Calculated properties

Task: estimate the HSE06 result for KScHf2O6 (P4/mmm).
Answer: calculated VBM–CBM gap 3.21 eV

Q: What does rigid-ion Morse (force field) give for Sn2GeSiO8 (Pmmm) (+1.6% [100] uniaxial strain)?
A: The average volume per atom is 10.5 Å3/atom.

Q: What does PBE give for lutetium scandate (P2/m)?
A: The theoretical density is 7.397 g/cm3, the average nearest-neighbor distance is 2.130 Å, the a is 5.721 Å, the lattice parameter b is 3.524 Å, the cell length c is 5.967 Å and the ∠(a, c) of the conventional cell is 91.24 deg.

Task: estimate the PBEsol result for NaNbO3 (Amm2) (-3% uniaxial strain along [010], other dimensions held).
Answer: strain energy 9.497 meV per atom and uniaxial normal stress (compression negative) -8.559 GPa

Task: estimate the PBE result for a sheet of YCl.
Answer: calculated VBM–CBM gap 0.00 eV

Task: estimate the MACE-MPA-0 (machine-learned potential) result for ZrTaC2 (Pmm2) (-1% (010) biaxial strain).
Answer: average volume per atom 12.4 Å3/atom

Task: estimate the LDA result for CuSn3O4 (P4mm).
Answer: electronic DOS in a window of about ±0.2 eV centered on the Fermi energy 0.224 states/eV per atom

Task: estimate the PBEsol result for Cr6PSb5 (R32) (cell parameters taken from Cr6PAs5).
Answer: average nearest-neighbor distance 2.331 Å and average of the 6 shortest interatomic distances from the Sb site 2.532 Å

Task: estimate the LAK result for Hf2ZrGeO8 (C222).
Answer: calculated VBM–CBM gap 4.74 eV

Q: What does PBE give for W3Re (P2/m) (-1% (001) biaxial strain)?
A: The calculated VBM–CBM gap is 0.00 eV.
Measurements on unstrained W3Re (A15, Pm-3n) find a band gap of 0 eV (a metal, no gap).

Task: estimate the PBE result for ScTaO4 (P-4m2) (remark: without LO-TO splitting).
Answer: highest-frequency Γ mode without LO–TO splitting 658 cm^-1

Task: estimate the PBE result for YNbO4 (P2/c) (started as Pc).
Answer: theoretical density 5.458 g/cm3, average nearest-neighbor distance 1.978 Å, a 5.133 Å, lattice parameter b 5.487 Å, cell length c 5.339 Å and ∠(a, c) of the conventional cell 95.89 deg
Experiment gives YNbO4 (β-fergusonite, C2/c) a density of 5.57 g/cm³ (calculated from cell).